DFT results

r2SCAN+rVV10 run on AuHg8As15 (space group Cm) finished: magnetic moment per atom = 0.00 μ_B/atom
HSEsol run on thortveitite-type Sc2Ge2O7 finished: magnetic moment per atom = 0.00 μ_B/atom
r²SCAN run on Ra2Ru3O8 (space group #12) finished: magnetic moment per atom = 0.00 μ_B/atom
r²SCAN run on Zr3Ti2Si3 (space group P63/mcm) finished: magnetic moment per atom = 0.00 μ_B/atom
r²SCAN run on Mn5Sn7 (space group #107) (remark: the magnetic order is undecided) finished: magnetic moment per atom = 0.91 μ_B/atom
HSE06 run on Ba3Si6O9N4 (space group #143) finished: magnetic moment per atom = 0.00 μ_B/atom
rev-vdW-DF2 run on NbMoS4 (space group #187) finished: magnetic moment per atom = 0.00 μ_B/atom
r2SCAN+rVV10 run on SrCe2Cu4Ge4 (space group #71) (remark: the magnetic order is undecided) finished: magnetic moment per atom = 0.00 μ_B/atom
r²SCAN run on Fe5Zn3 (space group #166) finished: magnetic moment per atom = 1.60 μ_B/atom
r²SCAN run on AuAsN2 (space group I-42d) finished: magnetic moment per atom = 0.00 μ_B/atom
r2SCAN+rVV10 run on ThTe3 (space group #63) finished: magnetic moment per atom = 0.00 μ_B/atom
r²SCAN run on Ag8Se (space group #139) finished: magnetic moment per atom = 0.00 μ_B/atom
GGA-PBEsol run on Ni5SbTe2 (space group #139) finished: magnetic moment per atom = 0.00 μ_B/atom
r²SCAN run on Sr2PtAs2 (space group #36) finished: magnetic moment per atom = 0.00 μ_B/atom
r²SCAN run on CaCuF4 (space group I4/mcm) finished: magnetic moment per atom = 0.00 μ_B/atom
r2SCANh run on Zn16Ge8Si7BN32 (space group #1) (remark: the magnetic order is undecided) finished: magnetic moment per atom = 0.02 μ_B/atom